Within r2SCAN+rVV10, orthorhombic Ba₅Ga₂As₆ (space group Pbam) is found to have an average QTAIM atomic volume of Ba of 27.9 Å³, an average QTAIM atomic volume of Ga of 19.9 Å³ and an average QTAIM atomic volume of As of 36.9 Å³.
tetragonal Ba₂PdAu₃In₄ (space group P-4m2) was studied in r²SCAN, where its width of the energy range where the principal components of Re ε differ in sign equals 0.00 eV and its mean imaginary dielectric constant ε₂ due to interband transitions at wavelengths of 800 to 2500 nm equals 39.
monoclinic Ca₄Ni₃(CN)₂C (space group C2/m) was studied in r²SCAN (remark: metallic, and in good metals electrons carry most of the heat), where its K/G equals 2.21, its longitudinal speed of sound equals 5.99 km/s, its transverse wave speed c_T equals 3.18 km/s, its average elastic wave velocity v_m equals 3.56 km/s, its Debye temperature θ_D equals 431 K and its glass limit of κ_lat equals 1.1 W/(m K).
monoclinic TlSrTaS₄ (space group P2₁/m) was studied in r2SCAN+rVV10, where its shortest Ta–S distance equals 2.27 angstrom, its shortest Sr–S distance equals 3.02 angstrom and its shortest Tl–S distance equals 3.25 angstrom.
Within r²SCAN, monoclinic Ca₆MgIn₃ (space group P2₁/m) is found to have an atomic volume of 31 Å3/atom.
Within r²SCAN, Ba2Pt4Sb3As (space group P-4m2) is found to have a shortest Pt–As distance of 2.65 angstrom, a shortest Pt–Sb distance of 2.65 angstrom and a shortest Ba–Sb distance of 3.51 angstrom.
Within r²SCAN, Sr2GaSnS5 (space group Cmc21) is found to have a DOS at E_F with SOC of 0.39 per eV per atom.
orthorhombic Y₃ScSi₂ (space group Immm) was studied in r²SCAN, where its reflectance at a wavelength of 450 nm equals 43 %, its reflectance at a wavelength of 550 nm equals 49 %, its reflectance at a wavelength of 633 nm equals 50 % and its reflectance at a wavelength of 650 nm equals 50 %.
Within r²SCAN, triclinic Ta₂Ni₉Ir (space group P-1) is found to have a mean Bader charge on tantalum atoms of 1.31 e, a mean Bader charge on nickel atoms of -0.20 e and a mean Bader charge on iridium atoms of -0.83 e.
Within r²SCAN, tetragonal HfMnSi (space group P4/nmm) is found to have a Mn NQCC (absolute value) of 6.58 MHz, a highest-frequency Mn NQR line of 1.97 MHz, a V_zz at the Si nucleus of -0.20 ×10²¹ V/m² and an electric field gradient asymmetry η at the silicon nucleus of 0.00.
Within r2SCAN+U, orthorhombic CaMo₂O₄ (space group Pmmn) is found to have a magnetic moment per atom of 0.0 μB/atom.
trigonal Mg₂GeBr₆ (space group P-31m) was studied in r2SCAN+rVV10, where its B_0 equals 21 GPa.
Within r2SCAN+U+rVV10, SrMnI4 (space group C2/m) is found to have an average QTAIM atomic volume of Sr of 20.0 Å³, an average QTAIM atomic volume of Mn of 14.3 Å³ and an average QTAIM atomic volume of I of 50.4 Å³.
tetragonal ZrPt₉Zn₂ (space group P4/mmm) was studied in r²SCAN, where its imaginary dielectric function ε_2 (interband only) at 3 eV equals 17 and its imaginary dielectric function ε_2 (interband only) at 5 eV equals 8.5.
Mg2Ag9Sn (space group P4/mmm) was studied in r²SCAN, where its average QTAIM atomic volume of Mg equals 6.2 Å³, its average QTAIM atomic volume of Ag equals 20.2 Å³ and its average QTAIM atomic volume of Sn equals 20.6 Å³.
Within r2SCAN+U, tetragonal AlMoO(PO₄)₂ (space group P4/ncc) is found to have a Mo NQCC (absolute value) of 11.5 MHz, a highest-frequency Mo NQR line of 3.46 MHz, a V_zz at the P nucleus of -0.60 ×10²¹ V/m² and an electric field gradient asymmetry η at the phosphorus nucleus of 0.99.
Within r²SCAN, tetragonal Ba₂MgAu₃Ga₄ (space group P-4m2) is found to have an imaginary dielectric function ε_2 (interband only) at 3 eV of 9.3 and an imaginary dielectric function ε_2 (interband only) at 5 eV of 5.9.
tetragonal RuIr₄Ga₅ (space group P4/mmm) was studied in r²SCAN, where its Ga 4p orbital occupancy per atom equals 2.1 and its occupied Ga 4p band centre relative to E_F equals -5.26 eV.
Heusler Co₂MnGe was studied in r²SCAN, where its DOS at the Fermi level equals 0.31 per eV per atom.
Within r²SCAN, hexagonal YHfPt₄Ga₂ (space group P-6m2) is found to have a reflectance at a wavelength of 450 nm of 39 %, a reflectance at a wavelength of 550 nm of 43 %, a reflectance at a wavelength of 633 nm of 50 % and a reflectance at a wavelength of 650 nm of 51 %.
Within r²SCAN, Ti5CrRu6 (space group Immm) is found to have an E_form of -0.7 eV atom⁻¹.
Cs3OsF7 (space group P4/mbm) was studied in r²SCAN, where its in-plane (ab) electron effective mass equals 42 m0 and its electron effective mass m_e* along the c direction equals 9.4 m0.
monoclinic Ca₂PaScBi₄ (space group P2/m) was studied in r2SCAN+rVV10, where its hole effective mass at 5° from [101] equals 0.59 m0, its m_h* along b equals 0.64 m0 and its hole effective mass at 6° from [10−1] equals 1.7 m0.
Within r²SCAN, monoclinic LaTaO₄ (space group P2₁/c) is found to have an electron effective mass at 5° from the c axis of 0.56 m0, an electron mass in a direction 5° away from the perpendicular to the b–c plane of 2.5 m0 and an electron effective mass along the b axis of 3.2 m0.
monoclinic C₁₃H₁₃OP (space group Pc) was studied in r2SCAN+rVV10, where its hydrostatic pressure coefficient of the energy gap equals -123 meV/GPa, its calculated derivative of the band gap with respect to ln V equals 1.49 eV, its calculated direct band gap deformation potential ∂E_g,dir/∂ln V equals 1.02 eV and its bulk modulus equals 12.2 GPa.
Within r²SCAN, tetragonal Ti₄MnRh₅ (space group P4/mmm) is found to have a partial DOS of Ti 3d states at E_F per eV and Ti atom of 1.13, a partial DOS of Mn 3d states at E_F per eV and Mn atom of 0.15 and a partial DOS of Rh 4d states at E_F per eV and Rh atom of 0.59.
Within r²SCAN, tetragonal Fe₂Rh₅ZnB₂ (space group P4/mbm) is found to have a μ_0M of 0.84 T and a degree of spin polarisation at the Fermi energy of -38 %.
BBr3 (space group P63/m) was studied in r2SCAN+rVV10, where its B 2p orbital occupancy per atom equals 2.1, its Br 4p orbital occupancy per atom equals 5.1 and its centroid of the occupied Br 4p PDOS (E_VBM = 0) equals -1.78 eV.
Within r²SCAN, monoclinic K₂H₂P₂O₆·2H₂O (space group P2₁/c) is found to have an electron density-of-states effective mass of 1.0 m0, a conduction band effective density of states N_c at 300 K of 2.7e+19 cm⁻³, an energy distance from the lowest conduction band to the next of 0.21 eV, a valence-band hole effective mass of 8.1 m0, a m*_DOS,h of 14 m0 and a N_v at 300 K of 1.4e+21 cm⁻³.
monoclinic Ti(IO₃)₂F₂ (space group P2₁) was studied in r2SCAN+rVV10, where its F 2p orbital occupancy per atom equals 5.6 and its centroid of the occupied F 2p PDOS (E_VBM = 0) equals -3.19 eV.
orthorhombic Mg₃MnSe₄ (space group Pmn2₁) was studied in r2SCAN+rVV10 shifted to the HSE06 gap, where its absorption threshold for vertical transitions at α = 1 μm⁻¹ equals 3.47 eV, its calculated excess of the optical onset over the energy gap equals 0.05 eV, its absorption threshold for vertical transitions at α = 10 μm⁻¹ equals 4.03 eV, its linear absorption coefficient (direct transitions, 589 nm) equals 0.00 per μm and its theoretical maximum power conversion efficiency of a 0.5 μm thick solar cell from direct absorption equals 1.4 %.
orthorhombic LaAg₂ (space group Imma) was studied in r²SCAN, where its shear modulus G equals 14.8 GPa, its Young modulus equals 41.1 GPa, its Poisson's ratio ν equals 0.39, its density equals 8.04 g/cm^3, its bulk modulus equals 58.0 GPa and its universal anisotropy index A^U equals 0.45.